Calculated properties

| Crystal | Space group | System | Functional | Remark | Change in the rigid work of separation per Si atom (from the pure crystal's) [eV] | Peak traction (in rigid separation, estimated at r2SCAN's peak opening) [GPa] | Relative change in the peak traction (from the pure crystal's, estimated at r2SCAN's peak opening) [%] |
|---|---|---|---|---|---|---|---|
| Ge (germanium) | Fd-3m | cleavage along a (100) plane doped with Si at Ge sites, 1.55 Si atoms/nm² (1 per 4 primitive surface cells), charge-neutral supercell, cleaved between atomic layers 1.42 Å apart | PBEsol on rescaled r²SCAN geometries | not checked against measurements; may be of another magnetic state | 0.48 | 21.8 | 4.7 |
| Al2O3 (aluminum oxide) | R-3c | cleavage along a (01-12) plane doped with Si at Al sites, corundum-type structure, 2.05 Si per nm² or 1 per 2 primitive cells of the plane, neutral cell, cut between atomic planes 1.35 Å apart, with O outermost on both sides | r²SCAN+rVV10 on r²SCAN geometries | not checked against measurements | -1.34 | 42.0 | -5.4 |